Task: estimate the PBEsol result for CuAl2-type Ta2Ni (space group I4/mcm).
Answer: ρλ figure of merit for c-axis transport 8.386 10⁻¹⁶ Ω m²

Task: estimate the r2SCAN result for trigonal Al₂Ge₂La (space group P3̄m1, trigonal).
Answer: ρλ figure of merit for c-axis transport 76.08 10⁻¹⁶ Ω m²

Task: estimate the PBEsol result for trigonal C₃TaTi₂ (space group P3̄m1, trigonal).
Answer: ρλ figure of merit for c-axis transport 11.26 10⁻¹⁶ Ω m²

Q: What does r2SCAN give for trigonal FNa₂ (space group P3̄m1, trigonal) (remark: doubtful)?
A: The ρλ figure of merit for c-axis transport is 807.4 10⁻¹⁶ Ω m².

Q: What does PBEsol give for rock-salt titanium(IV) carbide (space group Fm3̄m, cubic) (-1.6% biaxial strain in the (001) plane)?
A: The ρλ figure of merit for c-axis transport is 22.79 10⁻¹⁶ Ω m², the energy relative to the unstrained structure is 10.17 meV/atom and the half-trace of the in-plane stress tensor (compression negative) is -10.85 GPa.

Task: estimate the PBEsol result for tetragonal B₂Co₂La (space group I4/mmm, tetragonal) (+3% uniaxial strain along [001]).
Answer: ρλ figure of merit for c-axis transport 11.31 10⁻¹⁶ Ω m², energy relative to the unstrained structure 5.624 meV/atom and uniaxial normal stress (compression negative) 4.621 GPa

Q: What does r2SCAN give for hexagonal ordered Ti₀.₅Zr₀.₅N (space group P6̄m2, hexagonal) (on the lattice of HfZrN2)?
A: The ρλ figure of merit for c-axis transport is 8.621 10⁻¹⁶ Ω m².

Q: What does PBEsol give for rutile-type ruthenia (at 6 GPa)?
A: The ρλ figure of merit for c-axis transport is 11.12 10⁻¹⁶ Ω m².

Q: What does PBEsol give for RbS2 (space group I4/mmm)?
A: The ρλ figure of merit for c-axis transport is 9.703 10⁻¹⁶ Ω m².

Task: estimate the r2SCAN result for tetragonal AlNb₃Ru₂ (space group P4/mmm, tetragonal).
Answer: ρλ figure of merit for c-axis transport 34.26 10⁻¹⁶ Ω m²

Q: What does r2SCAN give for tetragonal CaNi₂Si₂ (space group I4/mmm, tetragonal) (on the lattice of LaNi2Si2)?
A: The ρλ figure of merit for c-axis transport is 11.44 10⁻¹⁶ Ω m².

Q: What does LDA give for tetragonal Al₂CoRu (space group P4/mmm, tetragonal) (1 + 1 superlattice)?
A: The ρλ figure of merit for c-axis transport is 10.28 10⁻¹⁶ Ω m².